According to DD-RSH-CAM, the point defect N_S in orthorhombic Ga4LaNaS8 [Fddd] (site multiplicity 32, Wyckoff letter h, frac. coords 0.0 0.34 0.5) has an E(-/0) - E_VBM of 1.66 eV and an E_CBM - E(-/0) of 2.17 eV.
At the DFT-HSE06 level, the point defect Ni_Cu in wurtzite-stannite Cu2HgS4Si shows an E(0/+) - E_VBM of 0.58 eV and an E_CBM - E(0/+) of 1.06 eV.